CuSnO2 [P4mm] was studied in PBE+D3(BJ), where its elastic stiffness coefficient c13 equals 27.22 GPa, its elastic stiffness coefficient c33 equals 14.30 GPa, its elastic stiffness coefficient c44 equals 3.90 GPa and its Poisson's ratio (Voigt–Reuss–Hill average) equals 0.318.